CH3CH adsorbed on Si-terminated tetragonal MoSi2(112)
functional: rev-vdW-DF2
remark: this method missed its lab check
formation energy with CH4(g) and H2(g) as reference states: 1.16 eV